DFT results

Compound & Symmetry & Theory & Result \\
\hline
MgSc₂TaN₄ & P2/m, #10 & r²SCAN & Ta quadrupolar coupling constant CQ (absolute value) 1173 MHz; highest ν_NQR(Ta) 250 MHz \\
C₁₄H₁₂N₂O₆Zn & C2/c, #15 & r2SCAN+rVV10 & Zn quadrupolar coupling constant CQ (absolute value) 23.7 MHz; highest ν_NQR(Zn) 7.12 MHz \\
SrMg₂Al₂ & I4/mmm, #139 & r²SCAN & Mg quadrupolar coupling constant CQ (absolute value) 2.05 MHz; highest ν_NQR(Mg) 0.615 MHz; aluminum electric field gradient (Vzz) -0.98 ×10²¹ V/m²; Al quadrupolar asymmetry parameter ηQ 0.00; Al quadrupolar coupling constant CQ (absolute value) 3.46 MHz; highest ν_NQR(Al) 1.04 MHz \\
Na₂MnGa₂O₆ & C2/m, #12 & r2SCAN+U & Mn quadrupolar coupling constant CQ (absolute value) 10.6 MHz; highest ν_NQR(Mn) 2.82 MHz; gallium electric field gradient (Vzz) 3.24 ×10²¹ V/m²; Ga quadrupolar asymmetry parameter ηQ 0.27; Ga quadrupolar coupling constant CQ (absolute value) 13.4 MHz; highest ν_NQR(Ga) 6.78 MHz \\
C₁₅H₂₀BrNO₃ & P2₁, #4 & r2SCAN+rVV10 & Br quadrupolar coupling constant CQ (absolute value) 550 MHz; highest ν_NQR(Br) 276 MHz \\
AlTi₃N₂ MAX phase & - & r²SCAN & N quadrupolar coupling constant CQ (absolute value) 0.087 MHz; highest ν_NQR(N) 0.065 MHz \\
FeRh₄Zn₂Ge & P4/mmm, #123 & r²SCAN & Ge quadrupolar coupling constant CQ (absolute value) 1.25 MHz; highest ν_NQR(Ge) 0.208 MHz \\
La2PdPt & R-3m & r²SCAN & Pd quadrupolar coupling constant CQ (absolute value) 10.6 MHz; highest ν_NQR(Pd) 3.18 MHz \\
PdIn & P2₁3, #198 & r²SCAN & In quadrupolar coupling constant CQ (absolute value) 161 MHz; highest ν_NQR(In) 26.8 MHz \\
C₁₆H₁₃ClFN₃O₂S & P-1, #2 & r2SCAN+rVV10 & Cl quadrupolar coupling constant CQ (absolute value) 75.3 MHz; highest ν_NQR(Cl) 37.7 MHz; fluorine electric field gradient (Vzz) 27.4 ×10²¹ V/m²; F quadrupolar asymmetry parameter ηQ 0.17 \\
Sr6AlSb2 & P-62m & r2SCAN+rVV10 & Sb quadrupolar coupling constant CQ (absolute value) 66.8 MHz; highest ν_NQR(Sb) 20.0 MHz \\
C₁₄H₁₈I₂N₂ & P2₁/c, #14 & r2SCAN+rVV10 & I quadrupolar coupling constant CQ (absolute value) 33.4 MHz; highest ν_NQR(I) 9.45 MHz \\
Bi₂GeO₅ & Cmc2₁, #36 & r²SCAN & Ge quadrupolar coupling constant CQ (absolute value) 49.5 MHz; highest ν_NQR(Ge) 8.04 MHz \\
CuZn2Al & Pmmn & r²SCAN & Zn quadrupolar coupling constant CQ (absolute value) 6.54 MHz; highest ν_NQR(Zn) 1.93 MHz; aluminum electric field gradient (Vzz) 1.36 ×10²¹ V/m²; Al quadrupolar asymmetry parameter ηQ 0.24; Al quadrupolar coupling constant CQ (absolute value) 4.82 MHz; highest ν_NQR(Al) 1.43 MHz \\
SrCeScO₄ & Cmc2₁, #36 & r2SCAN+U & Sc quadrupolar coupling constant CQ (absolute value) 19.5 MHz; highest ν_NQR(Sc) 4.04 MHz \\
CuAuGa₂Te₄ & I-42m, #121 & r2SCAN+rVV10 & Ga quadrupolar coupling constant CQ (absolute value) 3.77 MHz; highest ν_NQR(Ga) 1.89 MHz; tellurium electric field gradient (Vzz) -27.3 ×10²¹ V/m²; Te quadrupolar asymmetry parameter ηQ 0.73 \\
RbNaInI₆ & P1, #1 & r2SCAN+rVV10 & Na quadrupolar coupling constant CQ (absolute value) 1.62 MHz; highest ν_NQR(Na) 0.830 MHz; indium electric field gradient (Vzz) -6.85 ×10²¹ V/m²; In quadrupolar asymmetry parameter ηQ 0.29; In quadrupolar coupling constant CQ (absolute value) 128 MHz; highest ν_NQR(In) 21.2 MHz \\
Cs₂KTl₃Cl₆ & C2/m, #12 & r2SCAN+rVV10 & K quadrupolar coupling constant CQ (absolute value) 2.33 MHz; highest ν_NQR(K) 1.28 MHz \\
RbNaCeBr₆ & P-31c, #163 & r2SCAN+rVV10 & Na quadrupolar coupling constant CQ (absolute value) 0.075 MHz; highest ν_NQR(Na) 0.038 MHz; cerium electric field gradient (Vzz) -1.71 ×10²¹ V/m²; Ce quadrupolar asymmetry parameter ηQ 0.00; bromine electric field gradient (Vzz) 8.56 ×10²¹ V/m²; Br quadrupolar asymmetry parameter ηQ 0.27 \\
SrGa₂PaI₈ & P2/m, #10 & r2SCAN+rVV10 & Ga quadrupolar coupling constant CQ (absolute value) 13.2 MHz; highest ν_NQR(Ga) 6.68 MHz \\
6H-Ba₃LuRu₂O₉ & - & r²SCAN & Ru quadrupolar coupling constant CQ (absolute value) 103 MHz; highest ν_NQR(Ru) 31.0 MHz \\
Sr₂YMn₂GaO₇ & Ima2, #46 & r2SCAN+U & Ga quadrupolar coupling constant CQ (absolute value) 33.6 MHz; highest ν_NQR(Ga) 16.8 MHz \\
ScMgB₄ & P6/mmm, #191 & r²SCAN & Mg quadrupolar coupling constant CQ (absolute value) 0.903 MHz; highest ν_NQR(Mg) 0.271 MHz; boron electric field gradient (Vzz) 1.02 ×10²¹ V/m²; B quadrupolar asymmetry parameter ηQ 0.00; B quadrupolar coupling constant CQ (absolute value) 1.01 MHz; highest ν_NQR(B) 0.503 MHz \\
Ba₂CaNi₃F₁₂ & R-3m, #166 & r2SCAN+U & Ca quadrupolar coupling constant CQ (absolute value) 4.21 MHz; highest ν_NQR(Ca) 0.903 MHz; nickel electric field gradient (Vzz) 0.74 ×10²¹ V/m²; Ni quadrupolar asymmetry parameter ηQ 0.29; Ni quadrupolar coupling constant CQ (absolute value) 2.89 MHz; highest ν_NQR(Ni) 1.46 MHz \\
Mg₃RuAg₂In₃ & P-62m, #189 & r²SCAN & In quadrupolar coupling constant CQ (absolute value) 186 MHz; highest ν_NQR(In) 30.8 MHz \\
CsThTe2Br & P21/m & r2SCAN+rVV10 & Th quadrupolar coupling constant CQ (absolute value) 478 MHz; highest ν_NQR(Th) 143 MHz; bromine electric field gradient (Vzz) 6.87 ×10²¹ V/m²; Br quadrupolar asymmetry parameter ηQ 0.46; Br quadrupolar coupling constant CQ (absolute value) 51.3 MHz; highest ν_NQR(Br) 26.5 MHz \\
LaCeAl2O6 & R32 & r2SCAN+U & Al quadrupolar coupling constant CQ (absolute value) 0.225 MHz; highest ν_NQR(Al) 0.066 MHz \\
Al₂TiBr₈ & Pnnm, #58 & r2SCAN+U+rVV10 & Ti quadrupolar coupling constant CQ (absolute value) 31.5 MHz; highest ν_NQR(Ti) 6.55 MHz \\
LaRu₂B₂ & Fddd, #70 & r²SCAN & Ru quadrupolar coupling constant CQ (absolute value) 149 MHz; highest ν_NQR(Ru) 42.7 MHz; boron electric field gradient (Vzz) -1.06 ×10²¹ V/m²; B quadrupolar asymmetry parameter ηQ 0.78; B quadrupolar coupling constant CQ (absolute value) 1.04 MHz; highest ν_NQR(B) 0.572 MHz \\
Ni2MnIrO8 & Cmmm & r2SCAN+U & Mn quadrupolar coupling constant CQ (absolute value) 56.3 MHz; highest ν_NQR(Mn) 15.2 MHz \\
Sr2Ni4ZnSb3 & P-4m2 & r²SCAN & Zn quadrupolar coupling constant CQ (absolute value) 8.81 MHz; highest ν_NQR(Zn) 2.64 MHz \\
Bi₂AlSe₄Br & C2/m, #12 & r2SCAN+rVV10 & Al quadrupolar coupling constant CQ (absolute value) 5.17 MHz; highest ν_NQR(Al) 1.51 MHz; bromine electric field gradient (Vzz) -16.0 ×10²¹ V/m²; Br quadrupolar asymmetry parameter ηQ 0.72; Br quadrupolar coupling constant CQ (absolute value) 119 MHz; highest ν_NQR(Br) 64.6 MHz \\